Computed values

compound & symmetry & system & theory & remark & result \\
\hline
tetragonal lanthanum tin selenide (La4SnSe3) & I4/mmm & uniaxial [100] strain of +1.6% & hybrid DFT (HSE06) & - & volume per atom 30.5 Å³ per atom \\
tetragonal YZrBi intermetallic & I4/mmm & - & hybrid DFT (HSE06) & - & volume per atom 26.4 Å³ per atom \\
tetragonal RuO4 (ruthenium(VIII) oxide) & I-42m & under 6 GPa pressure & HSE06+D3 & - & theoretical min. direct gap 3.481 eV \\
monoclinic Sn2STe3 & Cm & - & HISS & - & theoretical Eg 0.90 eV \\
orthorhombic Cu2SnS3 (dicopper tin trisulfide) & Imm2 & biaxially strained by +2% in the (001) plane & DFT (r2SCAN) & - & theoretical Eg 0.00 eV \\
monoclinic Sb2TlO4F & C2/m & - & DFT (LDA) & doubtful: it includes the strain energy of another functional's geometry & formation enthalpy -1.53 eV atom⁻¹ \\
MgCN2 & R-3m & - & DFT-PBEsol & without LO-TO splitting & highest phonon wavenumber at q = 0 (without LO–TO splitting) 2146 cm⁻¹ \\
MgZnO2 & P-6m2 & at 2 GPa & DFT (r2SCAN) & - & relative volume change -1.298 % \\